When the (110) PdCoGeSi surface (space group No. 99) (4.6 Å film) is calculated with MACE-MPA-0 (machine-learned potential), the specific surface energy is 0.73 J/m^2.